Computed values

Calculations on spinel Cr2MgO4 with r²SCAN+U yield a density of 4.39 g/cm³. Experimentally, Cr2MgO4 (Fd-3m) has a density of 4.41 g/cm³ (spinel, X-ray density).
Calculations on Br2GaI (No. 12) with r²SCAN+D4 yield a density of 3.88 g/cm³ and an energy above competing phases of 8 meV/atom.
Calculations on hexagonal H3O3Tb with r²SCAN yield a density of 5.75 g/cm³ and an energy above competing phases of -24 meV/atom. Experimentally, it has a density of 5.72 g/cm³.
With r²SCAN, we obtain for ClO3Sr2V (No. 129) a density of 4.67 g/cm³, an energy above competing phases of -5 meV/atom, a cohesive energy of 5.50 eV/atom and a states at Fermi level of 0.36 per eV per atom.
With r²SCAN+D4, we obtain for H3LuO3 (No. 182) a density of 5.27 g/cm³.
Calculations on Cu3Se2TaTe2 (No. 35) with r²SCAN+rVV10 yield a density of 6.81 g/cm³, an energy above competing phases of 2 meV/atom and a cohesive energy of 4.32 eV/atom.
Calculations on Ag2Li2Sn (No. 166) with r²SCAN yield a density of 6.55 g/cm³, an energy above competing phases of 36 meV/atom, a cohesive energy of 2.69 eV/atom and a states at Fermi level of 0.24 per eV per atom.
With r²SCAN, we obtain for In2NaO4Rb (No. 10) a density of 5.82 g/cm³, an energy above competing phases of 64 meV/atom and a cohesive energy of 3.99 eV/atom.
Calculations on vacancy-ordered double perovskite I6Rb2Te (No. 128) with PBE yield a density of 4.17 g/cm³, an energy above competing phases of -37 meV/atom and a cohesive energy of 2.10 eV/atom.
Calculations on Cs2SrCaCl6 (Fm-3m) with r²SCAN+rVV10 yield a density of 3.04 g/cm³, an energy above competing phases of 17 meV/atom and a cohesive energy of 4.04 eV/atom.
With r²SCAN, we obtain for Ir2NbSbSn2 (No. 156) a density of 11.11 g/cm³, an energy above competing phases of 76 meV/atom, a cohesive energy of 5.39 eV/atom and a states at Fermi level of 0.22 per eV per atom.
Calculations on InPt2Zr2 (No. 136) with r²SCAN yield a density of 11.76 g/cm³, an energy above competing phases of -21 meV/atom, a cohesive energy of 6.09 eV/atom and a states at Fermi level of 0.53 per eV per atom.
With r²SCAN, we obtain for Au4CaPt (No. 186) a density of 14.69 g/cm³, an energy above competing phases of 66 meV/atom, a cohesive energy of 3.99 eV/atom and a states at Fermi level of 0.26 per eV per atom.
With r²SCAN, we obtain for TaVO4 (Cmmm) a density of 7.40 g/cm³, an energy above competing phases of 46 meV/atom and a cohesive energy of 6.90 eV/atom.
Calculations on Mn2Na3NiO6 (No. 5) with PBE yield a density of 4.40 g/cm³ and a cohesive energy of 4.42 eV/atom.
With PBE, we obtain for Cl3CsHg (No. 198) a density of 2.96 g/cm³, an energy above competing phases of 51 meV/atom and a cohesive energy of 2.23 eV/atom.